Simulation summary

elementary step MoOI$_{3}$* → MoOI$_{2}$* + I* on Si-covered Mo(110) with 14.3 preadsorbed Si atoms per nm², surface cell area 1.12 nm²
functional: rev-vdW-DF2
remark: this method missed its lab check on clean surfaces' barriers
forward barrier E$_{a}$,fwd, referenced to the adsorbed reactant: 0.43 eV
transition-state energy relative to that on the clean surface, both referenced to the gas phase: 4.03 eV

formation of cyclo[C(CH$_{2}$CH$_{3}$)CH$_{2}$CHCHCHCH]* and H* from cyclo[C(CH$_{2}$CH$_{3}$)CH$_{2}$CH$_{2}$CHCHCH]* on the Ru(10$\bar{1}$1) facet
functional: r2SCAN+rVV10//rev-vdW-DF2
remark: the same calculation in rev-vdW-DF2 missed its lab check
forward barrier E$_{a}$,fwd, referenced to the adsorbed reactant: 0.00 eV
E$_{TS}$ relative to the gas-phase reactant: -3.28 eV

the reaction Rh(EtCp)(chd)* → Rh(cyclo[C(CHCH3)CHCHCHCH])(chd)* + H* on Rh(111) precovered with 10.2 H per nm², 1.57 nm² cell, chd: 1,3-cyclohexadiene
functional: rev-vdW-DF2
remark: this method missed its lab check on clean surfaces' barriers
forward barrier E$_{a}$,fwd, referenced to the adsorbed reactant: 0.35 eV
transition-state energy relative to that on the clean surface, both referenced to the gas phase: 0.21 eV